Calculations on monoclinic GaCdZnAgTe4 (Pm, no. 6) with hybrid DFT (HSE06) yield a V/N of 31.7 A^3/atom.